First-principles data

Q: What does DD-RSH-CAM give for Ca on Si's site in diamond cubic Si (space group Fd-3m) (remark: a charge may not be stable; not converged with the cell's size)?
A: The zero-phonon line for hole capture in charge state -1 is 0.59 eV.

Task: estimate the HSE06 result for the point defect Zr(Al) in cubic ordered Ga₀.₂₅Al₀.₇₅P (space group P4̄3m, No. 215) (atomically ordered alloy) (remark: this method missed its lab check on levels).
Answer: zero-phonon line for hole capture in charge state 0 1.60 eV, reorganization energy for hole capture by the q = 0 defect 0.12 eV, luminescence band maximum for radiative capture of a hole by the defect with charge 0 1.48 eV and full width at half maximum of the emission band at 300 K for hole capture at charge 0 0.19 eV

Task: estimate the HSE06 result for the point defect Nᵢ in cristobalite-like GeSe₂ (space group I4̄2d, No. 122) (remark: a lower state may be missing; this method missed its lab check on levels).
Answer: zero-phonon line for hole capture in charge state -1 1.43 eV, reorganization energy for hole capture by the q = -1 defect 0.89 eV, mean phonon energy of the q → q + 1 hole-capture transition with q = -1 24 meV, classical energy barrier for hole capture by multiphonon emission at charge -1 0.08 eV, luminescence band maximum for radiative capture of a hole by the defect with charge -1 0.53 eV and full width at half maximum of the emission band at 300 K for hole capture at charge -1 0.52 eV

Task: estimate the r2SCAN with HSE06 band edges result for Si on Zn's site in Zn4SeS3 (space group P-43m) (an ordered alloy).
Answer: zero-phonon line for hole capture in charge state 0 2.00 eV, reorganization energy for hole capture by the q = 0 defect 0.78 eV, mean phonon energy of the q → q + 1 hole-capture transition with q = 0 31 meV, lower bound on the HR factor for hole capture at charge 0 25.0, classical energy barrier for hole capture by multiphonon emission at charge 0 0.48 eV and full width at half maximum of the emission band at 300 K for hole capture at charge 0 0.50 eV